First-principles data

Calculations on a free-standing 1.99 nm thick (001) film of Al3Hf [I4/mmm] (D022 structure, 9 atomic layers, both faces Al-terminated) with PBEsol on rescaled r2SCAN geometries (remark: not checked against measurements) yield an excess energy over the bulk crystal (0 K, surplus atoms referred to Al metal) of 0.145 eV/atom and an excess energy per nominal surface area (0 K, surplus atoms referred to Al metal) of 1.37 J/m².